Task: estimate the optB88-vdW result for SnPtS$_4$ in C2/m (remark: without LO-TO splitting).
Answer: highest phonon wavenumber at q = 0 (without LO–TO splitting) 318 cm^-1